* Ba<sub>2</sub>P (Pnnm, no. 58): r2SCAN+rVV10 net magnetic moment μ 0.0 Bohr magnetons per atom
* Heusler Rh<sub>2</sub>NiSn: DFT-r2SCAN net magnetic moment μ 0.0 Bohr magnetons per atom; vs experimental value: saturation moment per atom = 0.15 μB (L2_1 Heusler, 4.2 K, in 66 kOe field)
* K<sub>2</sub>SrPaTe<sub>4</sub> (P2/m, no. 10): r2SCAN+rVV10 net magnetic moment μ 0.0 Bohr magnetons per atom
* MgNi<sub>2</sub>O<sub>4</sub> (C2/m, no. 12): r2SCAN+U net magnetic moment μ 0.3 Bohr magnetons per atom
* double perovskite La<sub>2</sub>CoFeO<sub>6</sub> (P2<sub>1</sub>/c, no. 14): r2SCAN+U net magnetic moment μ 0.5 Bohr magnetons per atom